Calculated properties

| crystal | space group | case | theory | remark | result |
|---|---|---|---|---|---|
| Zn/La co-doped CaTiO3 perovskite (1 Zn replacing Ti and 2 La replacing Ca per 8 f.u.) | - | most favorable arrangement found, P1 symmetry, no external stress | r2SCAN+rVV10 | not checked against measurements | mean bond distance around Zn 2.058 Å; minimum Zn bond distance d_min 2.030 Å; effective number of neighbours coordinating zinc 6; maximum displacement of zinc atoms from their ideal sites 0.07 Å; maximum displacement of oxygen atoms from their ideal sites 0.49 Å |
| reactant complex of the gas-phase ligand exchange Co(tmeda)Cl2 + SiH3N(CH3)2 → Co(N(CH3)2)(tmeda)Cl + SiH3Cl | - | quartet; tmeda: tetramethylethylenediamine | PW6B95-D3(BJ)//ωB97X-D3(BJ) | not checked against measurements | enthalpy at 298 K with respect to the infinitely separated reactants -36.2 kJ/mol |
| R3m InGaZnO4 with 11.1% of the Zn atoms replaced by Ce (1.4×10²¹ cm⁻³) | - | crystalline, separate Ga and Zn layers, periodic dopants (q = 0), undoped r2SCAN cell, w/o SOC | HSE06 on r2SCAN geometries | not checked against measurements | calculated undoped host band gap 2.995 eV |
| monoclinic HfO2 | P21/c | pair made of hafnium-site lutetium and hafnium-site indium, charge -1, spin 1/2, about C1 symmetry, nucleus: In with 7 O at 2.11 to 2.38 Å, part of the defect, 2.28 Å from the atom with the most spin | HSE | this charge is never the stable one; the isotropic part lacks core polarization | ¹¹⁵In HFC tensor principal value closest to zero -53.1 MHz; intermediate-magnitude principal value of the ¹¹⁵In hyperfine tensor -54.5 MHz; largest-magnitude principal value of the ¹¹⁵In hyperfine tensor -57.3 MHz |